Computed values

Calculations on an additional F atom in a-W4N (one simulation box, energy maximum along the lowest-barrier percolating route, surrounded by W at 2.05, 2.07 and 2.50 Å, before zero-point correction) with RPBE on rescaled r²SCAN geometries (remark: not checked against measurements; an unconverged hop may be higher; for H in metallic glasses such barriers are mostly above the measured ones; a learned potential made the glass) yield an activation energy for permeation per atom relative to F2 gas of 0.78 eV.

With LAK on r²SCAN geometries, we obtain for an O atom (bonded to 1 Ga and 2 Zn; 2.66 Å from the defect) at an O vacancy holding one H (charge +1; as H on metal; the missing O was bonded to 2 Ga and 1 Zn; nearest metals Ga at 2.1 Å, Zn at 2.3 Å, Ga at 2.4 Å, Ga at 3.0 Å and Zn at 3.2 Å) in Ga-Zn-O in the amorphous phase (Ga:Zn at. ratio 1:2) (remark: such values missed their lab check; a learned potential made the glass; includes a lasting rearrangement of the glass) an oxygen-17 quadrupolar coupling C_Q of 4.69 MHz.

With r2SCAN, we obtain for an Y_Zr-N_O pair in HfZrO4 in Pc (polar orthorhombic phase, Hf and Zr in alternate (001) planes, charge +1, at a 3-fold site of O, C1 symmetry, local vibrational mode: the only one, mainly a stretch of O-N) a proportion of the vibrational mode's kinetic energy localised on the nitrogen of the defect of 0.56 and a fractional contribution to the kinetic energy of the mode from one oxygen atom located 1.38 Å from the defect nitrogen of 0.43.

Calculations on tin on the gallium site with added hydrogen near the interface of a-HfO2 on a-InGaZnO4 (within non-crystalline InGaZnO4, 1.2 Å from interface no. 1) with HSE06 (remark: one site in one model; includes a wider rearrangement of the stack; an unsure charge correction; not checked against measurements) yield a detachment energy of hydrogen as a free atom, with the charge state staying at +1 of 1.17 eV, a dissociation energy for release of a free H atom, EF = E_VBM of a-InGaZnO4 of 5.54 eV, a H binding energy with EF at midgap of a-InGaZnO4 (free-atom reference, positive = bound) of 4.23 eV and an energy required to remove the H atom to a free atom, with the Fermi level at the CBM of amorphous InGaZnO4 of 2.92 eV.

Calculations on the etch step *GaCl + Cl2(g) → *GaCl-Cl + Cl (on 1 N), where Cl is shared with Ga (Cl2 splitting its Cl-Cl bond; once the site has reacted with 1 Cl2) on bare GaN(10-10) (0.99 nm² cell) with HSE06-D3(BJ)//r²SCAN+rVV10 (remark: not checked against measurements; a barrierless path may exist; a higher saddle may lie on the way; a lower path may exist; other bonds change too; the product is barely a minimum; the product isn't quite the equation's; the saddle covers only a later part of the step; the saddle covers only part of the step) yield a backward reaction barrier of 0.05 eV.

With LAK + Landauer transport, we obtain for the fcc Rh Σ3(112)[1-10] symmetric tilt GB with Ru solute (substitutional at Rh site, 2.83 solute atoms/nm²) (remark: the same calculation in r2SCAN missed its lab check on pure metals' clean boundaries; the solute hardly binds there; the solute's site lies off the boundary plane; may not be converged) a solute-induced increase in specific grain boundary resistance of 0.033 fΩ m², an area-specific resistance of 0.380 fΩ m², a 1 − T̄ (T̄ = mean electron transmission probability) of 47.0 % and a Landauer conductance divided by cross-sectional area of 1.235 ×10¹⁵ S/m².

Calculations on interstitial Zn in amorphous W2C (relaxed from the largest voids, site-averaged) with RPBE on r²SCAN geometries (remark: the same calculation in r2SCAN missed its lab check; a learned potential made the glass; the glass settled further at some sites; some hops don't start from their lowest state; single hops understate the barrier to diffusion) yield a single-hop diffusion barrier, easiest hop of 2.11 eV and a solution energy at the saddle point of the lowest-barrier hop, relative to bulk Zn of 3.39 eV.

With ωB97M-V/SMD//B3LYP-D4 with no outer waters, we obtain for the aqueous [VOF2(H2O)3]/[VF2(OH)(H2O)3] couple, [VOF2(H2O)3] + H⁺ + e⁻ ⇌ [VF2(OH)(H2O)3] (remark: this method missed its lab check; the method's mean absolute error on like measurements is 0.49 V) an E°_red (vs. SHE) of 0.54 V.

Calculations on an O atom (bonded to 1 In and 2 Ga; 3.61 Å from the defect) at interstitial H (charge +1; as a hydroxyl; nearest metals Ga at 2.3 Å, Ga at 2.4 Å, In at 2.8 Å, Ga at 3.0 Å and Ga at 3.0 Å) in In-Ga-O in the amorphous phase (In:Ga at. ratio 1:2) with LAK on r²SCAN geometries (remark: such values missed their lab check; a learned potential made the glass) yield an oxygen-17 quadrupolar coupling C_Q of 5.30 MHz.

With rev-vdW-DF2, we obtain for a 2-atom Mg cluster on hydroxylated monoclinic HfO2(-111), with 2.3 terminal OH and 2.3 bridging OH per nm² (lowest form found, unreacted with the surface) (remark: the same calculation in r2SCAN+rVV10 missed its lab check; may include a change of the surface itself) a −E_form per atom of the adsorbed cluster, relative to isolated adatoms (positive = stable) of 0.17 eV, an energy required to detach a single atom from the cluster onto the bare surface as an isolated adatom of 0.34 eV, a formation energy per metal atom (reference: bulk metal) of 0.63 eV and an Eb/n relative to isolated gas-phase atoms (positive = bound) of 0.74 eV.

Calculations on Ga diffusion along the Σ3(111)[1-10] symmetric tilt GB in fcc Cu with r2SCAN (remark: this method missed its lab check) yield a relative energy of substitutional Ga, referenced to the most stable Ga state there of 0.00 eV and an excess energy of the Ga_Cu–V_Cu defect complex over the most favorable Ga state there of 1.04 eV.

With r2SCAN, we obtain for substitutional Be on the In site at the In core of the undissociated 60° dislocation in InP in F-43m (Burgers vector 1/2⟨110⟩, line along ⟨110⟩, glide plane (111), core structure: glide set, with a 5/7 ring and a single period, one defect per 16.7 Å of line) (remark: not checked against measurements; includes the potential of a charged line, which depends on the cell) a charge transition level ε(+1/-1) at the dislocation core, relative to the bulk VBM of 0.28 eV.

Calculations on the point defect Mo_C in cubic diamond (C) (charge 0, spin 1, about Td symmetry, nucleus: C with 4 C at 1.54 to 1.56 Å, 2.96 Å from the atom with the most spin, mean of 12 alike) with DD-PBE0 on HSE06 geometries yield an isotropic ¹³C hyperfine coupling constant of 0.02 MHz, an anisotropic ¹³C HFC A_aniso (A∥ = A_iso + 2A_aniso) of 0.68 MHz and a Voronoi spin population of the atom of 0.003 electrons.

Calculations on a H_i-La_Zr pair in monoclinic ZrO2 (charge -1, spin 1/2, about C1 symmetry, nucleus: O with 4 Zr at 2.14 to 2.26 Å, 2.19 Å from the atom with the most spin) with PBEsol on HSE06 geometries (remark: this charge is never the stable one) yield a ¹⁷O A_iso of 0.97 MHz, an electron–nuclear dipolar coupling constant T for ¹⁷O (A∥ = A_iso + 2T) of -5.70 MHz, a ¹⁷O quadrupolar coupling constant CQ of -0.63 MHz and a Voronoi spin population of the atom of 0.069 electrons.

Calculations on a Si dangling bond (backed by three O) near the interface of SiO2 on Si0.75Ge0.25(001) strained to Si (3.6 Å into the amorphous SiO2 from interface 2, total charge 0, reaction: Si• + H2O → Si-OH + H) with HISS (remark: one path at one site in one model; the bonds that change differ from those named; the released atom ends up bonded, not free; not checked against measurements) yield an activation energy for the reverse reaction, Ea,r of 2.18 eV.

Calculations on an O_N-Hf_Al pair in wurtzite AlN (charge 0, atom: Hf with 4 N at 2.03 to 2.93 Å and 1 O at 2.11 Å, part of the defect) with r2SCAN yield a Hf Bader charge q (ground state) of 1.87 e.

Calculations on the aqueous conversion of [Ta(C6H5O)(OH)5]⁻ (octahedral, singlet, ligand bound by 1 phenolic O) to [TaO(C6H5O)(OH)3]⁻ (square pyramidal, singlet, ligand bound by 1 phenolic O) (balanced by liquid water; ligand, in any protonation state: phenolate) with ωB97M-V/SMD//B3LYP-D4 with no outer waters (remark: not checked against measurements) yield a standard Gibbs free energy change at 25 °C of 4.0 kJ mol⁻¹.

Calculations on a H_i-P_Si pair in HfSiO4 in I4_1/amd (charge state 0) with r2SCAN (remark: such values missed their lab check, which had only other elements; the frozen core may make Hf's shifts 10 to 20% too large) yield a Hf 4f binding energy shift relative to defect-free bulk in the initial-state approximation (single atom 2.8 Å from the defect centre) of 0.19 eV, a Hf 4f binding energy shift relative to defect-free bulk in the initial-state approximation (single atom 3.1 Å from the defect centre) of 0.09 eV, a Hf 4f binding energy shift relative to defect-free bulk in the initial-state approximation (single atom 3.5 Å from the defect centre) of -0.26 eV and a Hf 4f binding energy shift relative to defect-free bulk in the initial-state approximation (single atom 4.5 Å from the defect centre) of 0.17 eV.

With ωB97M-V//ωB97X-D3(BJ), we obtain for gaseous Pt(CO)2(PMe3) (name: dicarbonyl(trimethylphosphine)platinum) (remark: not checked against measurements) a VIE of 7.74 eV, an adiabatic ionization energy (AIE) of 6.92 eV, a vertical first electron affinity of 0.29 eV, an adiabatic EA of 0.44 eV and a vertical photodetachment energy of the anion of 0.60 eV.

Calculations on SiH2I on Si-precovered (11.8 nm⁻²), Si-terminated TaSi2(10-12) (periodic surface cell of 1.53 square nanometres) with r²SCAN+rVV10//rev-vdW-DF2 (remark: the same calculation in rev-vdW-DF2 missed its lab check on clean surfaces) yield a formation energy relative to SiH4(g), HI(g) and H2(g) of -1.89 eV and an adsorption energy difference from the bare surface (positive if weaker) of -0.03 eV.

With RPBE on rescaled PBEsol geometries, we obtain for a kink in a ledge lying along [1-11] on the (110) surface plane of Mo in Im-3m (unreconstructed vicinal surfaces (13 11 -4) (kink separation 9.0 Å, terrace width 9.2 Å) and (11 7 -2) (kink separation 7.2 Å, terrace width 8.6 Å), mean of the step's two kinds of kink) (remark: the same calculation in r2SCAN+rVV10 missed its lab check) an average thermal kink spacing estimated at 25 °C for non-interacting kinks of 4400 nm.

Calculations on an As vacancy–F complex in the interface region of Al2O3 on the As-terminated (001) surface of In0.5Ga0.5As (1.1 Å below the upper Al2O3/As-terminated In0.5Ga0.5As(001) interface (interface 1), in the In0.5Ga0.5As) with HSE06 (remark: one site in one model; not checked against measurements) yield a binding energy of F referenced to interstitial F (8.6 Å into In0.5Ga0.5As), Fermi energy at the VBM of In0.5Ga0.5As, positive = bound of 2.67 eV, a binding energy (bound if positive) versus interstitial F at a depth of 8.6 Å in In0.5Ga0.5As, Fermi energy at mid-gap of In0.5Ga0.5As of 2.62 eV and a binding energy (positive if bound) relative to interstitial F 8.6 Å into the In0.5Ga0.5As, Fermi level at the CBM of In0.5Ga0.5As of 2.12 eV.

With TASK on r²SCAN geometries, we obtain for InN (space group P6_3mc) doped with 8.9×10²⁰ cm⁻³ of Si replacing 2.78% of the In atoms (non-SOC calculation, ordered array of neutral impurities, host at its undoped r2SCAN lattice constants) (remark: the same calculation in HSE06 missed its lab check) a computed carrier-induced bandgap shift at matched electron density (undoped host, uniform neutralising background) of -0.047 eV, an absorption-edge blueshift for the pristine host with as many added electrons and a uniform compensating background of 1.662 eV, an electron optical effective mass (undoped host, same electron concentration, jellium background) of 0.391 m_e and a Drude plasma frequency of the pristine host with the same electron concentration and a uniform compensating background of 1.77 eV.

Calculations on a substrate-free (0001) slab of 4 cation planes cut from hexagonal La2O3 (space group P-3m1) ((2×2) cell, 3 × (O replaced by 2 F) on each face per 53 Å² cell, indexed on a 3.9 × 3.9 × 6.1 Å cell) with r²SCAN+rVV10 (remark: not checked against measurements; the film left that phase as it relaxed, and what it became depends on the search; the phase may yet survive in DFT) yield a mean F–cation distance for 3-fold cation-coordinated F inside the film of 2.64 angstrom and an average net Bader charge of fluorine atoms bonded to 3 cations within the film of -0.84 e.

Calculations on an Al atom (in CH3AlCl; bonded to C and Cl, and to 2 Cl of the surface) of reacted AlMe2Cl (split into CH3AlCl2 (with Cl from the slab, on Cl) and CH3 (on Si)) on α-cristobalite SiO2(101) surface with 4.9 Cl atoms per nm² (adsorbate coverage of 0.61 per nm²) with HSE06 ΔSCF on r²SCAN+rVV10 geometries (remark: its lab check passed, but had no case like this; its calibration, in a metal, may not carry over; other products may be lower) yield an Al 2p3/2 BE (vs. E_vac of the adsorbate-free surface, one-point calibration to experiment) of 80.23 eV.

With HSE06 on r²SCAN geometries, we obtain for an O atom (bonded to 3 Ga; 2.70 Å from the defect) at an O vacancy holding two H (charge +2; as one H on metal and a hydroxyl; the missing O was bonded to 1 In and 2 Ga; nearest metals Ga at 1.8 Å, Ga at 1.9 Å, In at 2.5 Å, Ga at 3.2 Å and Ga at 3.6 Å) in In-Ga-O in the amorphous phase (In:Ga at. ratio 1:5) (remark: such values missed their lab check; a learned potential made the glass) an oxygen-17 quadrupolar coupling C_Q of 6.05 MHz.

Calculations on interstitial Ag in amorphous TiO2 (charge +2, Fermi level at the gap centre, ⟨lowest-energy site⟩ averaged over the simulation cells) with PBEsol on r²SCAN geometries (remark: not checked against measurements; a learned potential made the glass; charge or spin leaves the guest in some cells) yield a solution energy with respect to elemental bulk Ag of 0.87 eV and an E_sol (ref. free Ag atom) of -2.21 eV.

Calculations on an O atom (bonded to H and C, and to Al of the surface; donating an H bond to O) of intact adsorbed MeOH on hydroxylated α-Al2O3(0001), with 5.1 terminal OH and 5.1 bridging OH per nm² (coverage 0.73 per nm²) with HSE06 ΔSCF on r²SCAN+rVV10 geometries (remark: a bond of the surface opens) yield an O 1s BE (vs. E_vac of the adsorbate-free surface, one-point calibration to experiment) of 540.18 eV and a ΔEB(O 1s) relative to the substrate line of 3.69 eV.

With PBE0-D3(BJ)//ωB97X-D3(BJ), we obtain for the gas-phase silylation RuF5 + Si2Cl6 → Ru(SiCl3)F4 + SiCl3F (remark: not checked against measurements; a species has a lower, rearranged form) a ΔH of reaction at 298 K of -274.3 kJ mol⁻¹.

Calculations on an O vacancy with added 2 H near the interface of Al2O3 on Ga-terminated GaAs(001) (0.1 Å into the amorphous Al2O3 from interface 1, the upper cation-terminated (001) face of GaAs against Al2O3) with r2SCAN (remark: one site in one model; includes a wider rearrangement of the stack; the same calculation in HSE06 missed its lab check) yield an ε(+2/0) − E_VBM, GaAs of 0.66 eV.

Calculations on an ordered monolayer of the amine C8H19N (R-NH2 → RNH2*, R = octyl) on adsorbate-free ZrN(100) (3.18 × 10¹⁴ molecules/cm², 1 per cell) with optB88-vdW on rev-vdW-DF2 geometries (remark: this kind of calculation missed its lab check; such changes were mostly too negative; noisy by about 0.05 eV; its size may be too small, as electrons can leak through the layer) yield a WF shift vs. uncoated substrate of -1.01 eV.

With LAK on r²SCAN geometries, we obtain for an O atom (bonded to 4 Zn at 1.87 to 2.08 Å) in amorphous Ga-Zn oxide (Ga:Zn = 1:5) (defect-free, quenched sample 4) (remark: such values missed their lab check; a learned potential made the glass; the sign means little, as η is near 1) an oxygen-17 quadrupolar coupling C_Q of -2.07 MHz.